Simulation summary

Crystal & Symmetry & Theory & Density [g/cm³] & Mean NN distance [Å] & Length of lattice vector a [Å] & Lattice parameter b [Å] & Lattice parameter c [Å] & Conventional unit-cell parameter β [°] \\
\hline
Ag2CuSn & Pm & GGA-PBEsol & 9.829 & 2.798 & 5.026 & 4.588 & 5.833 & 90.28 \\